Computed values

- amorphous Al2O3 with 7.2 OH per nm², carrying the product of MoCl5 → MoCl4* + Cl* (with one of the surface's O pulled off it and onto the Mo in the product's settled form, so that the unit has no bond to the surface), reaction MoOCl4* + H2 → MoHOCl3* + HCl, supercell area 1.11 nm², p_gas = 10 Pa: transition-state theory on rev-vdW-DF2//r2SCAN+rVV10 (remark: not checked against measurements; one patch of a glass that a learned potential made; the precursor's own reaction is doubtful; the slab has a lower form) log10 of the net rate per site in s⁻¹ at 150 °C, ignoring competing reactions -10.0, log10 of the net rate per site in s⁻¹ at 250 °C, ignoring competing reactions -7.2, log10 of the net rate per site in s⁻¹ at 350 °C, ignoring competing reactions -5.5, log10 of the net rate per site in s⁻¹ at 450 °C, ignoring competing reactions -4.3
- wurtzite AlN with 12.5% Zn and 12.5% Si on the cation sublattice, σ = 0, monodomain, single SQS configuration, Al36Zn6Si6N48: r2SCAN+rVV10 (remark: this method missed its lab check) d33 piezoelectric coefficient 4.4 pm/V, d31 piezoelectric coefficient -1.9 pm/V, d15 piezoelectric coefficient -2.9 pm/V, effective piezoelectric coefficient d33,f of a clamped film along c 3.32 pm/V
- K2SrIn7 in No. 63, r2SCAN-relaxed structure, a < b < c: DFT (PBEsol) G/A (ballistic) across (001) 0.159 ×10¹⁵ S/m², G/A (ballistic) across (100) 0.220 ×10¹⁵ S/m², G/A (ballistic) across (010) 0.176 ×10¹⁵ S/m², G/A (ballistic) across (110) 0.214 ×10¹⁵ S/m², G/A (ballistic) across (101) 0.219 ×10¹⁵ S/m², G/A (ballistic) across (011) 0.181 ×10¹⁵ S/m²
- Mo(NMe2)4 adsorbed on Ru(0001), with a full layer of H in fcc hollows, undissociated, 0.99 molecules/nm²: r2SCAN+rVV10 (remark: not checked against measurements; at best metastable, as a reacted form is lower in r2SCAN+rVV10) electronic adsorption energy ΔE_ads, exothermic negative -1.43 eV